First-principles data

Q: What does B3LYP-D4/C-PCM give for the second transition state in the aqueous oxidation of the Ge-Ge bond of Ge(OGeH3)2(GeH3)-GeH3 (a cluster model of germanium under its native oxide) by H2O2 (3 further explicit waters, etchant at 1 mol/L, multistep oxidation; at this point: Ge-O forms, Ge-Ge breaks and O-O breaks)?
A: The Ge(central)–Ge(leaving) bond length is 2.541 angstrom and the absolute value of the imaginary frequency is 439 1/cm.

Q: What does B3LYP-D4/C-PCM give for the fourth transition state in the aqueous cleavage of the Ge-Ge bond of Ge(OH)2F-GeH3 (a cluster model of germanium) by F⁻ (3 further explicit waters, etchant at 1 mol/L, associative path; at this point: 2 H transfers)?
A: The Ge(central)–Ge(leaving) bond length is 6.063 angstrom and the absolute value of the imaginary frequency is 423 1/cm.

Task: estimate the B3LYP-D4/C-PCM result for the first transition state in the aqueous oxidation of the Ge-Ge bond of Ge(OH)2-Ge on an edge of a ten-atom cage cut from germanium and capped with H, as on a (100) face (a cluster model of germanium) by HO2⁻ (3 further explicit waters, etchant at 1 mol/L, multistep oxidation; at this point: Ge-O forms).
Answer: Ge(central)–Ge(leaving) bond length 2.446 angstrom, absolute value of the imaginary frequency 71 1/cm, interatomic distance r(Ge-O) for the developing bond 2.922 angstrom and angle between the incoming and leaving groups at the reaction center 80 deg

Q: What does B3LYP-D4/C-PCM give for the second transition state in the aqueous cleavage of the Ge-Ge bond of Ge(GeH3)(OH)2-GeH3 (a cluster model of germanium) by HF2⁻ (2 further explicit waters, etchant at 1 mol/L, direct path with no adduct; at this point: 3 H transfers)?
A: The Ge(central)–Ge(leaving) bond length is 4.112 angstrom and the absolute value of the imaginary frequency is 1409 1/cm.

Q: What does B3LYP-D4/C-PCM give for the third transition state in the aqueous cleavage of the Ge-Ge bond of GeH2(GeH3)-GeH3 (a cluster model of germanium) by F⁻ (4 further explicit waters, etchant at 1 mol/L, direct path with no adduct; at this point: H transfer)?
A: The Ge(central)–Ge(leaving) bond length is 4.391 angstrom and the absolute value of the imaginary frequency is 1391 1/cm.

Task: estimate the B3LYP-D4/C-PCM result for the second intermediate in the aqueous cleavage of the Ge-Ge bond of Ge(GeH3)(OH)2-GeH3 (a cluster model of germanium) by OH⁻ (4 further explicit waters, etchant at 1 mol/L, associative path; at this point: with the bond broken and a new group on the center).
Answer: Ge(central)–Ge(leaving) bond length 4.211 angstrom

Q: What does B3LYP-D4/C-PCM give for the second intermediate in the aqueous cleavage of the Ge-Ge bond of Ge(OH)2-Ge on an edge of a ten-atom cage cut from germanium and capped with H, as on a (100) face (a cluster model of germanium) by HF2⁻ (3 further explicit waters, etchant at 1 mol/L, associative path; at this point: with the bond broken and a new group on the center)?
A: The Ge(central)–Ge(leaving) bond length is 4.211 angstrom, the Ge–F bond distance (new bond) is 1.792 angstrom and the angle of the new bond relative to the bond to the leaving group is 145 deg.

Task: estimate the B3LYP-D4/C-PCM result for the first intermediate in the aqueous cleavage of the Ge-Ge bond of Ge(GeH3)(OH)2-GeH3 (a cluster model of germanium) by HF2⁻ (3 further explicit waters, etchant at 1 mol/L, associative path; at this point: adduct).
Answer: Ge(central)–Ge(leaving) bond length 2.442 angstrom, Ge–F bond distance (new bond) 2.112 angstrom and angle of the new bond relative to the bond to the leaving group 86 deg

Q: What does B3LYP-D4/C-PCM give for the first intermediate in the aqueous cleavage of the Ge-Ge bond of Ge(OH)2F-GeH3 (a cluster model of germanium) by F⁻ (3 further explicit waters, etchant at 1 mol/L, associative path; at this point: adduct)?
A: The Ge(central)–Ge(leaving) bond length is 2.438 angstrom.